DFT results

Crystal & Space group & Case & Functional & Result \\
\hline
Ni2P2Se3S3 & P1, no. 1 & at 600 K & r2SCAN+rVV10 & median phonon group velocity (heat-carrying modes, κ_max direction) 2.9 km/s; median τ of heat-carrying phonons along the κ_max direction 10 ps \\
CaV4O9 & P4/n, no. 85 & at 300 K & r2SCAN+U & median speed of heat-carrying phonons along the lowest-κ direction 2.0 km/s; median lifetime of the phonons responsible for heat conduction along the hardest heat-flow direction 11 ps \\
Sr2NF (strontium nitride fluoride) & R-3m, no. 166 & at 300 K & r²SCAN & median speed of heat-carrying phonons along the lowest-κ direction 1.5 km/s; median lifetime of the phonons responsible for heat conduction along the hardest heat-flow direction 2.9 ps \\
NiVO4 & C2/m & at 300 K & r2SCAN+U & median phonon group velocity (heat-carrying modes, κ_max direction) 3.2 km/s; median τ of heat-carrying phonons along the κ_max direction 9.7 ps \\
BaZnOTe & P63mc, no. 186 & at 300 K & r2SCAN+rVV10 & median speed of heat-carrying phonons along the lowest-κ direction 1.3 km/s; median lifetime of the phonons responsible for heat conduction along the hardest heat-flow direction 15 ps \\
SrRhRuO6 & P312 & at 600 K & r²SCAN & median phonon group velocity (heat-carrying modes, κ_max direction) 2.1 km/s; median τ of heat-carrying phonons along the κ_max direction 2.7 ps \\
Hf2Se3S & P-3m1, no. 164 & at 600 K & r2SCAN+rVV10 & median phonon group velocity (heat-carrying modes, κ_max direction) 2.2 km/s; median τ of heat-carrying phonons along the κ_max direction 14 ps \\
PtSnS4 & C2/m & at 600 K & r2SCAN+rVV10 & median phonon group velocity (heat-carrying modes, κ_max direction) 2.9 km/s; median τ of heat-carrying phonons along the κ_max direction 15 ps \\
SrSnS3 & Pnma, no. 62 & at 300 K & r²SCAN & median speed of heat-carrying phonons along the lowest-κ direction 1.6 km/s; median lifetime of the phonons responsible for heat conduction along the hardest heat-flow direction 9.4 ps \\
YMoN3 & C2/c & at 300 K & r²SCAN & median phonon group velocity (heat-carrying modes, κ_max direction) 2.4 km/s; median τ of heat-carrying phonons along the κ_max direction 8.4 ps \\
EuBi2O4I & P4/mmm, no. 123 & at 300 K & r²SCAN & median phonon group velocity (heat-carrying modes, κ_max direction) 1.6 km/s; median τ of heat-carrying phonons along the κ_max direction 11 ps \\
BaSrGaGeN & P21/m & at 600 K & r2SCAN+rVV10 & median phonon group velocity (heat-carrying modes, κ_max direction) 1.6 km/s; median τ of heat-carrying phonons along the κ_max direction 5.1 ps \\
YbClF & P4/nmm, no. 129 & at 300 K & r²SCAN & median speed of heat-carrying phonons along the lowest-κ direction 1.5 km/s; median lifetime of the phonons responsible for heat conduction along the hardest heat-flow direction 12 ps \\
KCuPO4 (potassium copper phosphate) & Cmce, no. 64 & at 600 K & r²SCAN & median speed of heat-carrying phonons along the lowest-κ direction 2.0 km/s; median lifetime of the phonons responsible for heat conduction along the hardest heat-flow direction 5.8 ps \\
BaAl2Te2Se2 & Cccm, no. 66 & at 300 K & r2SCAN+rVV10 & median speed of heat-carrying phonons along the lowest-κ direction 1.3 km/s; median lifetime of the phonons responsible for heat conduction along the hardest heat-flow direction 13 ps \\
Ba5In4Te4S7 & Imm2, no. 44 & at 300 K & r2SCAN+rVV10 & median speed of heat-carrying phonons along the lowest-κ direction 1.2 km/s; median lifetime of the phonons responsible for heat conduction along the hardest heat-flow direction 16 ps \\